DFT results

| Compound | Symmetry | System | Functional | Remark | Highest optical phonon frequency at Γ [cm^-1] |
|---|---|---|---|---|---|
| InGaAsSb | Pmm2, no. 25 | - | GGA-PBEsol | without LO-TO splitting | 221 |
| LaGa6Al | P4/mmm | - | PET-MAD-S 1.6 (machine-learned potential) | without LO-TO splitting | 282 |
| Ba2NaIn | Fm-3m | - | HSE06 | without LO-TO splitting | 122 |
| SnCa2Se2S | Imm2, no. 44 | - | MACE-MPA-0 (machine-learned potential) | without LO-TO splitting | 196 |
| CoNi2InSb | P3m1 | - | GGA-PBEsol | without LO-TO splitting | 299 |
| ZnSiAs2 | R3m, no. 160 | at 6 GPa | PET-OMat-S (machine-learned potential) | without LO-TO splitting | 451 |
| BiPb6Ca3Sb2 | C2/m, no. 12 | - | PET-OMat-S (machine-learned potential) | without LO-TO splitting | 141 |
| AgSrI2Br | C2, no. 5 | on the lattice of BaAgI2Br | GGA-PBEsol | without LO-TO splitting | 137 |